Calculated properties

With DFT (r2SCAN), we obtain for trigonal BaSrZn6In [P3m1, No. 156] (remark: doubtful: the cell and its end members may not have kept one structure) a ΔE_mix vs. P-3m1 Sr2Zn6In and P-3m1 Ba2Zn6In of 5.577 meV per atom.